crystal	system	functional	mean length of the stretching bonds [Å]
OH-terminated α-cristobalite SiO2(101) with 4.9 single Si-OH groups per nm²	band of the Si-O stretch of OH bonded to Si (mixed with the motion of the slab's own bonds; bend of OH bonded to Si; the higher in wavenumber of 2 such; 2 modes per cell) at the reacting site before the step O-MoCl4* + BEt3 → O-MoEtCl3* + BEt2Cl (earlier: MoCl5 binds at O-H and loses Cl as HCl), 1.6 nm² cell	rev-vdW-DF2	1.637